DFT results

| Formula | Symmetry | Method | Result |
|---|---|---|---|
| LiHfCoSn | F-43m | r2SCAN meta-GGA | VB1–VB2 splitting 0.00 eV |
| Sc9HfAl2 | P4/mmm | r2SCAN meta-GGA | total DOS at the Fermi energy calculated with SOC 0.91 per eV per atom; cohesive energy including spin-orbit coupling 4.24 eV/atom |
| RbKZn2BiAs | P3m1 | r²SCAN+rVV10 | reflectivity (450 nm) 36 %; reflectivity (550 nm) 35 %; reflectivity (633 nm) 31 %; reflectivity (650 nm) 30 % |
| Ti5FeIr4 | P4/mmm | r2SCAN meta-GGA | ⟨ε2^inter⟩ (800–2500 nm) 31 |
| ReBr2Cl3 | P-1 | r²SCAN+rVV10 | net magnetic moment μ 0.33 μ_B/atom |
| MnIr8 | I4/mmm | r2SCAN meta-GGA | net magnetic moment μ 0.13 μ_B/atom |
| EuZn13 | Fm-3c | r2SCAN meta-GGA | volume dependence of the magnetic moment, ∂ln m/∂ln V 0.01; bulk modulus under hydrostatic loading 87.2 GPa |
| ErPt4In | F-43m | r2SCAN meta-GGA | N(EF) 0.59 per eV per atom |